Simulation summary

1. Si(111), with one H on each top Si atom, after 5.2 exchanges per nm² of H for F, one impact of a neutral 25 eV Ar atom, incident along the normal, on a line that passes 1.28 Å from F 1.6 Å above the top and 1.25 Å from Si 0.1 Å below the top, slab at 0 K, at the moment of the greatest force on the projectile: RPBE on r2SCAN geometries (remark: not checked against measurements; one trajectory, not a mean) potential energy relative to the slab at rest and the projectile at infinity 5.04 eV
2. bare m-HfO2(-111) surface, one impact of a neutral 25 eV Ar atom, 30° off-normal incidence, trajectory 1.97 Å from O 1.0 Å beneath the top and 0.48 Å from Hf 1.5 Å beneath the top, 0 K substrate, at the instant the projectile feels the largest force: PBEsol on r2SCAN geometries (remark: not checked against measurements; one trajectory, not a mean) potential energy relative to the slab at rest and the projectile at infinity 16.78 eV